First-principles data

compound, symmetry, method, incompressibility [GPa]
Ti2Ni2InBi, I-42d, PBEsol, 126
tetragonal MgCaGe, "P4/nmm, no. 129", HSE06, 49
hexagonal Sn3Nb2TaSe6, "P-62m, no. 189", PBEsol, 70
In2Ga3P3TeSe2, Pmm2, MACE-MPA-0 (machine-learned potential), 48